DFT results

amorphous Si3N4 with 4.3 NH2 and 4.3 NH per nm², reaction Ru(chd)(CO)3 → RuC9H8O3(NH2)* (in which the surface's Si-N bond parts, with what it took from the surface in brackets; Ru(chd)(CO)3 = tricarbonyl(1,3-cyclohexadiene)ruthenium) at a full inhibitor layer of acetylacetone (enol) (bound by Hacac + NH2* → C5H7O2* + NH3; 3.4 per nm²), less one molecule per cell,, 1.16 nm² cell by r2SCAN+rVV10 (remark: not checked against measurements; a lower path may exist; its edge-sharing tetrahedra may be unusually reactive; one patch of a glass that a learned potential made; the slab has a lower form) → apparent activation energy relative to the separated reactants 0.98 eV, surface reaction barrier starting from the adsorbed state 1.77 eV, TS energy on the inhibited surface relative to that on the uninhibited surface, each at its best site 0.05 eV
bare Cu(111), reaction [C5HF6O2]* + Ru(tmm)(CO)3 → [C5HF6O2]Ru(tmm)(CO)2* + CO (Ru(tmm)(CO)3 = tricarbonyl(trimethylenemethane)ruthenium) at a full inhibitor layer of hexafluoroacetylacetone (enol) (bound by Hhfac → C5HO2F6* + ½ H2; 2.7 per nm²), 1.48 nm² cell by optB88-vdW//r2SCAN+rVV10 (remark: not checked against measurements; an unconfirmed saddle) → apparent activation energy relative to the separated reactants 1.77 eV, surface reaction barrier starting from the adsorbed state 2.30 eV
clean W(110) surface, reaction MoCp2H2 → MoH(C5H5)2* + H* (MoCp2H2 = bis(cyclopentadienyl)dihydridomolybdenum) at a full inhibitor layer of (dimethylamino)trimethylsilane (bound by SiMe3(NMe2) → SiC5H14N* + ½ H2; 2.0 per nm²), less one molecule per cell,, surface cell area 1.48 nm² by optB88-vdW//r2SCAN+rVV10 (remark: not checked against measurements; from a constrained structure, not a true saddle) → apparent activation energy relative to the separated reactants -3.50 eV, surface reaction barrier starting from the adsorbed state 0.25 eV, TS energy on the inhibited surface relative to that on the uninhibited surface, each at its best site 0.77 eV
OH-terminated amorphous Al2O3 (7.2 OH nm⁻²), reaction [C6H6N]* + Mo(C6H6)2 → [C6H6N]Mo(C6H6)* + C6H6 at a full inhibitor layer of aniline (bound by aniline + OH* → C6H6N* + H2O; 4.5 per nm²), less one molecule per cell,, surface cell area 1.11 nm² by rev-vdW-DF2//r2SCAN+rVV10 (remark: not checked against measurements; a structure isn't fully relaxed; from a constrained structure, not a true saddle; one patch of a glass that a learned potential made; the slab has a lower form; the true top may be higher) → apparent activation energy relative to the separated reactants 1.96 eV
OH-terminated amorphous SiO2 (4.1 OH nm⁻²), reaction O-[C3H9Si]* + Mo(NMe2)4 → O-Mo(NMe2)3* + [C3H9Si]NMe2 (Mo(NMe2)4 = tetrakis(dimethylamido)molybdenum) at a full inhibitor layer of (dimethylamino)trimethylsilane (bound by SiMe3(NMe2) + H* → SiC3H9* + C2H7N; 2.8 per nm²), surface cell area 1.45 nm² by r2SCAN+rVV10 (remark: not checked against measurements; one patch of a glass that a learned potential made; the slab has a lower form) → apparent activation energy relative to the separated reactants 2.23 eV, surface reaction barrier starting from the adsorbed state 2.73 eV, overall reaction energy, separated reactants to separated products 0.10 eV
OH-terminated amorphous TiO2 (4.1 OH nm⁻²), reaction O-[C4H12NSi]* + Ti(NMe2)4 → O-Ti(NMe2)3* + [C4H12NSi]NMe2* (Ti(NMe2)4 = tetrakis(dimethylamido)titanium) at a full inhibitor layer of bis(dimethylamino)dimethylsilane (bound by SiMe2(NMe2)2 + H* → SiC4H12N* + C2H7N; 2.0 per nm²), less one molecule per cell,, surface cell area 1.46 nm² by optB88-vdW//r2SCAN+rVV10 (remark: not checked against measurements; from a constrained structure, not a true saddle; one patch of a glass that a learned potential made; the true top may be higher) → apparent activation energy relative to the separated reactants 0.17 eV, surface reaction barrier starting from the adsorbed state 1.89 eV
clean Ru(0001) surface, reaction [C6H15O3Si]* + Ru(EtCp)(dmpd) → dmpd* + [C6H15O3Si]Ru(EtCp)* (Ru(EtCp)(dmpd) = (2,4-dimethylpentadienyl)(ethylcyclopentadienyl)ruthenium) at a full inhibitor layer of trimethoxy(propyl)silane (bound by Si(nPr)(OMe)3 → SiC6H15O3* + ½ H2; 1.9 per nm²), surface cell area 1.57 nm² by r2SCAN+rVV10 (remark: not checked against measurements; from a constrained structure, not a true saddle) → apparent activation energy relative to the separated reactants 3.44 eV, surface reaction barrier starting from the adsorbed state 4.21 eV
clean TiN(100) surface, reaction Ru(C6H6)(chd) → Ru(chd)* + C6H6* (Ru(C6H6)(chd) = (benzene)(1,3-cyclohexadiene)ruthenium) at a full inhibitor layer of acetic acid (bound by AcOH → C2H3O2* + ½ H2; 5.6 per nm²), surface cell area 1.78 nm² by rev-vdW-DF2//r2SCAN+rVV10 (remark: not checked against measurements; from a constrained structure, not a true saddle) → apparent activation energy relative to the separated reactants 5.91 eV, surface reaction barrier starting from the adsorbed state 6.34 eV, TS energy on the inhibited surface relative to that on the uninhibited surface, each at its best site 6.60 eV